DFT results

* YSi3 [I4/mmm], Y-site W (17-fold site), 1/8 substitution: optB86b-vdW (remark: doubtful: it includes the strain energy of another functional's geometry) substitutional energy 3.90 eV
* AlB6N7 [C2], neutral N vacancy (site 3 of 4), supercell of 56 atoms: HISS theoretical largest energy gap near the Fermi level 2.538 eV, theoretical HOMO-LUMO energy gap ΔE_HL 1.904 eV, net spin magnetization integrated over the cell 1 μB, highest spin magnetic moment among all atomic sites 0.098 μB
* MgCdZn2O4 [I-42m], neutral Zn-on-Cd antisite, 32-atom cell, from the pure elements: DFT-PBEsol defect formation energy -0.90 eV
* Mg3CdSe4 [P-43m], neutral Cd vacancy, supercell of 32 atoms: DFT (r2SCAN) average displacement of first-nearest-neighbor atoms away from the defect site -0.020 angstrom, displacement d_max of the most displaced host atom 0.032 angstrom